DFT results

| Crystal | Case | Theory | Isotropic part of the nitrogen-14 hyperfine tensor [MHz] | ¹⁴N dipolar HFCC A_dip (A∥ = A_iso + 2A_dip) [MHz] | ¹⁴N NQCC [MHz] | N↑ − N↓ in the atom's Voronoi cell [electrons] |
|---|---|---|---|---|---|---|
| AlN | vacancy–calcium complex (V_N–Ca_Al), charge -1, spin 1/2, about C1 symmetry, nucleus: N with 4 Al at 1.86 to 1.91 Å, 4.91 Å from the atom with the most spin | PBEsol on HSE06 geometries | 19.7 | 2.15 | 0.14 | 0.051 |